DFT results

Crystal, Space group, Functional, Directionally averaged hole effective mass (harmonic mean) [m_0]
AuCu3O2, P2, N12, 0.509